With r2SCAN meta-GGA, we obtain for N2 Tl1 V1 [#227] an incompressibility of 120 GPa.